Calculated properties

With MS1, we obtain for neutral interstitial O (O$_{i}$) in double perovskite Sr$_{2}$GdRuO$_{6}$ (40-atom cell, from the pure elements) (remark: not the ground state; doubtful: it includes the strain energy of another functional's geometry) a formation energy of 1.14 eV.

With vdW-DF-C09, we obtain for a neutral Sc interstitial in Sc2ZrS3 in P63/mmc (36-atom cell, from the pure elements) (remark: doubtful: it includes the strain energy of another functional's geometry) a formation energy of 3.37 eV.